zirconium nitride (space group #225), point defect $\mathrm{Ga_{N}}$, Δμ$_{i}$ ≤ 0 and vacancy E$_{f}$ ≥ 0 as the only bounds on the rich limits, no limits from other compounds | r²SCAN (remark: not checked against measurements) | defect formation energy of dissolved Ga, Zr-rich chemical potentials, bulk Ga reference: 3.09 eV | defect formation energy of dissolved Ga, N-rich chemical potentials, bulk Ga reference: 5.31 eV